Simulation summary

When Ba2Pt3CuGe4 (P-4m2) is calculated with r²SCAN, the real permittivity ε′ at 633 nm is -8.3 and the optical dielectric constant (imaginary part, 633 nm) is 15.
We ran r²SCAN on ZrTaNb14 (Cmmm) and found that its hyperbolic window width is 0.00 eV and its average imaginary part of the interband relative permittivity (800–2500 nm) is 26.